| Crystal | Space group | System | Method | Average nearest-neighbor distance ⟨dNN⟩ [Å] | Geometric slab thickness excluding atomic radii [Å] | min. internuclear distance [Å] |
|---|---|---|---|---|---|---|
| Rh2B | Pnma, No. 62 | (010) surface, 3.8 Å thick | r²SCAN | 2.041 | 1.965 | 2.041 |
| NbGaF6 | Fm-3m, No. 225 | (001) surface, 9.0 Å thick | GGA-PBEsol | 1.936 | 7.563 | 1.859 |
| ordered InP0.25As0.75 | Pmn2_1, No. 31 | (100) surface, 10.7 Å thick | HSE | 2.593 | 9.159 | 2.512 |
| CuGe2As3 | Imm2, No. 44 | (100) surface, 7.9 Å thick | r²SCAN | 2.393 | 6.773 | 2.328 |
| C49 HfGe2 | - | (110) surface, 11.0 Å thick | r²SCAN | 2.622 | 9.487 | 2.544 |
| ordered Hf0.8Ti0.2N | I4/m, No. 87 | (110) surface, 14.9 Å thick | r²SCAN | 2.168 | 13.93 | 2.080 |
| MgCo4Ga3 | R-3m, No. 166 | (11-20) surface, 6.1 Å thick | GGA-PBEsol | 2.417 | 4.823 | 2.336 |
| MnRhSb | F-43m, No. 216 | (110) surface, 4.2 Å thick | r²SCAN | 2.501 | 2.314 | 2.457 |